PBEsol on HSE06 geometries gives the complex formed by substitutional beryllium and substitutional nitrogen (Be_C–N_C) in C (#227) (charge +1, spin 1, about C3v symmetry, nucleus: C with 4 C at 1.49 to 1.55 Å, 1.49 Å from the atom with the most spin, mean of 3 alike) a carbon-13 contact hyperfine coupling of -3.04 MHz, a dipolar part of the ¹³C hyperfine interaction, (A∥ − A_iso)/2 of 0.96 MHz and a Voronoi atomic spin population ρ of 0.011 electrons.
r2SCAN on HSE06 geometries predicts that the complex formed by a silicon antisite on the carbon site and silicon-site vanadium in 4H-SiC (#186) (4H polytype, charge +2, spin 1/2, on the hexagonal site of C and the hexagonal site of Si, about Cs symmetry, nucleus: C with 4 Si at 1.89 to 1.95 Å and 1 V at 2.14 Å, 2.14 Å from the atom with the most spin, mean of 2 alike) (remark: in a test radical the isotropic part was over 25% off the all-electron value) has a carbon-13 contact hyperfine coupling of -1.31 MHz and a dipolar part of the ¹³C hyperfine interaction, (A∥ − A_iso)/2 of 3.13 MHz.